Simulation summary

Ge(111), with one Cl on each top Ge atom, after adsorbing 7.2 O per nm², removal of one surface atom as GeCl(g), 1.25 nm² cell; rev-vdW-DF2//r2SCAN+rVV10 (remark: not checked against measurements; a rebuilt layer, which a real surface needn't reach; an upper bound); removal energy (at the easiest site found, with any ligands taken from the surface) 4.22 eV